rev-vdW-DF2 run on SiH₃Cl adsorbed on the Cl-precovered (6.9 nm⁻²), Ni/Si-terminated NiSi(111) surface, surface cell area 1.16 nm² finished: total net Bader charge summed over the adsorbate atoms = 0.00 e, adsorption-induced work function change = 0.15 eV, harmonic ν_max of the adsorbate = 2197 cm⁻¹